First-principles data

Compound & System & Functional & Remark & Al–O distance for the scissile bond (attacked to departing atom) [angstrom] & Internuclear distance r between the target aluminum and the molecule's hydrogen atom that attacks it [angstrom] & Attacking hydrogen–transferred hydrogen separation [angstrom] & Distance d(O–H) between the leaving and transferred atoms [angstrom] \\
\hline
a-LaAlO$_{3}$ & reaction Al-O + H2 → Al-H + H-O of one molecule with one Al-O bond, site: 1.78 Å Al–O bond (typical), attacked Al CN 4 (O), leaving O with 2 Al and 1 La neighbours at 114° and 122° to the bond, molecule present, not yet reacted & r²SCAN+rVV10 & a learned potential made the glass & 1.78 & 3.49 & 0.75 & 2.30 \\